Calculated properties

At the vdW-DF2 level, RuCoNi (P2₁/m) (+1.5% biaxial strain parallel to (100)) shows a density of states within about 0.2 eV of the Fermi energy of 1.439 states/eV per atom, a spin polarization near the Fermi level of -15.69 % and a largest local magnetic moment (spin contribution) of 1.188 μ_B. At the PBEsol level, VNbSe₄ (Cmmm) (-2% biaxial strain parallel to (001)) shows a density of states within about 0.2 eV of the Fermi energy of 0.739 states/eV per atom, a spin polarization near the Fermi level of 17.08 %, a largest local magnetic moment (spin contribution) of 0.456 μ_B, a total energy per atom referenced to zero strain of 10.68 meV atom⁻¹ and an average in-plane stress (tensile positive) of -3.997 GPa. At the PBE level, shandite-type Pd₃Pb₂S₂ (under uniaxial strain of -2% in the [11-20] direction) shows an average volume per atom of 21.5 A^3/atom. According to PBE, a two-dimensional structure of GeSb₂Se₄ has a heat of formation of -0.23 eV atom⁻¹.